Pb5Sn3Se8 [R-3m, no. 166]; PET-OMat-S (machine-learned potential); heat of formation: -0.52 eV per atom
Zn3Al [C2/m], +1% biaxial strain in the (010) plane; HISS (remark: without LO-TO splitting); highest-frequency Γ mode without LO–TO splitting: 270 cm-1
Mo3SnS7Te [P3m1], +1% uniaxial strain along [1-100], other dimensions held; rVV10 (remark: without LO-TO splitting); highest-frequency Γ mode without LO–TO splitting: 411 cm-1
Hf2TiRu3Fe3Si3 [Imm2, no. 44]; optB86b-vdW (remark: doubtful: the gap is so narrow that the bands may be inverted); directionally averaged hole effective mass (harmonic mean): 0.206 m₀